the reaction CH3F* → CH3* + F* on Mo(110) / r2SCAN+rVV10//rev-vdW-DF2 (remark: not checked against measurements) / reaction energy (each species adsorbed separately) -2.52 eV
bond scission of adsorbed CHCH2OH that gives CCH2OH* and H* on ruthenium (0001) / r2SCAN+rVV10//rev-vdW-DF2 (remark: not checked against measurements) / reaction energy (each species adsorbed separately) -0.55 eV